First-principles data

HLE17 gives C7H3ClN2O2 [P-1] (at 3 GPa) a calculated E_g of 2.49 eV.
r2SCAN meta-GGA gives NpPt [Cmcm] a calculated E_g of 0.00 eV.
HSE06 hybrid DFT predicts that Bi2Ge3O9 [P6_3/m] (+1% biaxial strain in the (0001) plane) has a calculated E_g of 4.52 eV.
HSE06 hybrid DFT predicts that CaYCo2Al [Imm2] (remark: doubtful: it relaxed to a cell whose proportions differ from the given one's by over 8%) has a calculated E_g of 0.00 eV.
HSE06 hybrid DFT gives LiTaO2 [R3m] a calculated E_g of 2.58 eV.
DFT (PBEsol) predicts that ScVFe2C [P4/mmm] has a calculated E_g of 0.00 eV.
DFT-LDA gives K2HfBr5I [I4mm] (on the lattice of Tl2HfBr5I) a calculated E_g of 2.52 eV.
OFR2 gives 5H-BaCrO3 (on the lattice of BaVO3) a calculated E_g of 0.00 eV.